Calculated properties

| Formula | Space group | Case | experimental value | Theory | Remark | Result |
|---|---|---|---|---|---|---|
| VNBr | Cmmm | at 6 GPa | - | revPBE | - | density of states within about 0.2 eV of the Fermi level 0.396 states/eV per atom; spin polarisation near the Fermi level 68.20 %; largest spin moment on one atom 1.017 μB |
| 4H-SiC | - | uniaxially strained by +2.4% along [1-100], zero transverse strain | - | PBE+D3 | - | energy relative to the unstrained cell 9.129 meV/atom; uniaxial stress, positive in tension 11.54 GPa |
| hexagonal Nb3Al3C5 | P6_3/mmc | at 5 GPa | - | DFT (PBEsol) | - | density of states within about 0.4 eV of the Fermi level 0.288 states/eV per atom |
| orthorhombic Ag3PS4 | Pmn2_1 | - | - | SevenNet-l3i5+D3(BJ) (machine-learned potential) | - | formation energy -0.2 eV per atom |
| monoclinic La4YLuO9 | Cm | +0.5% equibiaxial strain in (100) | - | DFT (PBEsol) | - | theoretical band gap 3.9 eV |
| rutile SnO2 | P4_2/mnm | - | highest zone-centre phonon = 782 cm⁻¹ (rutile, single crystal, B2g, Raman active) | rigid-ion Morse (force field) | without LO-TO splitting | highest zone-center phonon 857 cm⁻¹ |
| orthorhombic ScVSi2 | Pmma | at 7.5 GPa | - | DFT (PBE) | - | volume 14 Å³ per atom |
| zinc-blende AlP | - | - | - | PET-OMat-S (machine-learned potential) | - | volume 21 Å³ per atom |
| monoclinic Sn2Si4CGe5 | Cm | - | - | DFT (r2SCAN) | - | formation energy 0.3 eV per atom |
| monoclinic Ga4P3As | Cm | uniaxial strain ∥ [010]: +3% | - | DFT (PBE) | - | hole mass (harmonic mean over directions) 0.161 m_e; energy relative to the unstrained cell 6.886 meV/atom; uniaxial stress, positive in tension 3.455 GPa |
| cubic NiAl2 | Fm-3m | in the RhAl2 lattice | - | DFT (LDA) | - | lowest optical phonon at the zone centre (negative if imaginary) 227.3 cm⁻¹ |
| delta-TiH2 | Fm-3m | - | - | DFT (PBEsol) | doubtful: the cell is unstable against strain in DFT | elastic constant C11 127.5 GPa; elastic constant C12 163.5 GPa; elastic constant C44 -15.25 GPa |
| TiNiSi2 | P4/mmm | +3% uniaxial strain along [001], other dimensions held | - | MACE-MPA-0 (machine-learned potential) | - | energy relative to the unstrained cell 9.155 meV/atom; uniaxial stress, positive in tension 7.713 GPa |
| rhombohedral Hf2Ti2CN3 | R-3m | - | - | SevenNet-l3i5 (machine-learned potential) | without LO-TO splitting | highest zone-center phonon 592 cm⁻¹ |
| high quartz (SiO2) | - | uniaxially strained by +1% along [0001], zero transverse strain | - | Vashishta (force field) | - | lowest optical phonon at the zone centre (negative if imaginary) -95.88 cm⁻¹ |
| hexagonal Mg2SeS | P6_3mc | - | - | DFT (PBEsol) | - | theoretical smallest direct gap 2.682 eV |